Within DFT (r2SCAN), Fe4Ga in I4/m (remark: elastically unstable) is found to have an elastic constant (C16) of -73.8 GPa.
Within r²SCAN+rVV10, Rb2LiHgBr5 in Cmc21 is found to have a nearest neighbours (Li–Br) of 2.44 Å, a nearest neighbours (Hg–Br) of 2.64 Å and a nearest neighbours (Rb–Br) of 3.32 Å.
Ba8PdAg2Au in P2/m was studied in DFT (r2SCAN), where its energy of formation equals -0.32 eV/atom.
SrPtIrO6 in P312 was studied in DFT (r2SCAN), where its mean spins with what they induce (Ir) equals 3 μB.